Calculated properties

AuCs2H2I [P4/mmm] by r2SCAN+rVV10 → density 5.35 g/cm³, energy above competing phases 29 meV/atom, cohesive energy 2.69 eV/atom
C6HfTa11 [P-3m1] by r²SCAN → density 14.79 g/cm³, energy above competing phases 8 meV/atom, cohesive energy 8.45 eV/atom, states at Fermi level 0.17 per eV per atom
F2KTl [P4/nmm] by rev-vdW-DF2 → density 5.68 g/cm³, energy above competing phases 15 meV/atom
O8PtTi3 [P-421m] by r2SCAN+U → density 5.56 g/cm³, energy above competing phases 88 meV/atom
CuLa2O6Sc [P21/c] by r2SCAN+U → density 6.41 g/cm³, energy above competing phases 48 meV/atom
C4NiTa4 [I4/m] by GGA-PBEsol → density 13.05 g/cm³, energy above competing phases 162 meV/atom, states at Fermi level 0.31 per eV per atom
PaSn4 [I4/m] by GGA-PBEsol → density 9.47 g/cm³, energy above competing phases 119 meV/atom, states at Fermi level 1.03 per eV per atom
BaBiF4Sr2 [P4/mmm] by r²SCAN → density 5.53 g/cm³, energy above competing phases 58 meV/atom, cohesive energy 4.81 eV/atom, states at Fermi level 0.10 per eV per atom